Crystal	Space group	Case	Method	Result
cubic Mg2Si	-	-1.5% uniaxial strain along [001]	PET-OMat-S (machine-learned potential)	strain energy per atom 1.717 meV per atom; uniaxial stress σ (positive in tension) -1.670 GPa
BGaP2	P3m1, #156	+3% biaxial strain in the (0001) plane, other dimensions held	PBEsol+D3	strain energy per atom 21.64 meV per atom; average in-plane stress (tensile positive) 6.972 GPa
K2S	Fm-3m, #225	+3% uniaxial strain along [111], other dimensions held	DFT (PBE)	strain energy per atom 2.800 meV per atom; uniaxial stress σ (positive in tension) 0.789 GPa
ordered ZnS0.5Te0.5	P3m1, #156	+3% biaxial strain in the (0001) plane, other dimensions held	DFT (PBEsol)	strain energy per atom 15.05 meV per atom; average in-plane stress (tensile positive) 3.647 GPa
BN	F-43m	+2% biaxial strain in the (111) plane	PET-OMat-S (machine-learned potential)	strain energy per atom 14.08 meV per atom; average in-plane stress (tensile positive) 18.31 GPa
ordered Sc0.5Al0.5N	R3m, #160	+0.8% uniaxial strain along [1-100]	PET-MAD-S 1.6 (machine-learned potential)	strain energy per atom 0.544 meV per atom; uniaxial stress σ (positive in tension) 1.715 GPa
HgO2Sr	R-3m, #166	+1.5% biaxial strain in the (0001) plane	DFT-LDA	strain energy per atom 2.765 meV per atom; average in-plane stress (tensile positive) 1.539 GPa
NaCl-type AsY	-	-4.5% biaxial strain in the (001) plane	r2SCAN meta-GGA	strain energy per atom 76.39 meV per atom; average in-plane stress (tensile positive) -12.37 GPa
diamond-cubic Ge	Fd-3m	+1.5% biaxial strain in the (001) plane	PW91	strain energy per atom 3.570 meV per atom; average in-plane stress (tensile positive) 1.594 GPa
AsGa	-	-3% biaxial strain in the (111) plane	PET-OMat-S (machine-learned potential)	strain energy per atom 19.57 meV per atom; average in-plane stress (tensile positive) -4.647 GPa
ordered Si0.5Ge0.25Sn0.25	P-4m2, #115	-0.5% biaxial strain in the (001) plane	PET-OMat-S (machine-learned potential)	strain energy per atom 0.413 meV per atom; average in-plane stress (tensile positive) -0.532 GPa
rutile SnO2	P42/mnm	+1.5% biaxial strain in the (001) plane	AM05	strain energy per atom 4.370 meV per atom; average in-plane stress (tensile positive) 3.567 GPa
zinc blende OZn	-	-4.5% uniaxial strain along [111]	Tersoff (force field)	strain energy per atom 11.09 meV per atom; uniaxial stress σ (positive in tension) -6.319 GPa
SeZn	-	+1.6% biaxial strain in the (001) plane	DFT (PBE)	strain energy per atom 2.405 meV per atom
H-phase AlNTi2	-	-0.5% biaxial strain in the (0001) plane	CHGNet 0.3.0 (machine-learned potential)	strain energy per atom 0.620 meV per atom; average in-plane stress (tensile positive) -1.496 GPa
stishovite (O2Si)	P4_2/mnm, #136	+2% uniaxial strain along [100]	non-SCC DFTB (tight binding)	strain energy per atom 3.119 meV per atom; uniaxial stress σ (positive in tension) 6.962 GPa